crystal	symmetry	system	theory	result
gray tin (tin)	-	biaxially strained by -1% in the (001) plane	PET-OMAD-S (machine-learned potential)	frequency of the lowest Γ-point optical mode (negative values denote imaginary frequencies) 183.5 cm^-1
tetragonal Pd-Rh compound PdRh	P4/mmm	-	DFT (PBEsol)	V/N 14.1 Å³/atom
tetragonal Co-Ni-Al compound CoNiAl2	P4/mmm	-	DFT (PBEsol)	ρ 6.186 g cm⁻³; mean distance to the closest neighbouring atom 2.464 Å; mean interatomic distance between nickel and its 8 nearest neighbouring atoms 2.464 Å; mean interatomic distance between cobalt and its 8 nearest neighbouring atoms 2.464 Å
antifluorite rubidium selenide	-	biaxially strained by +0.75% in the (001) plane	DFT (r2SCAN)	calculated minimum direct energy gap 2.470 eV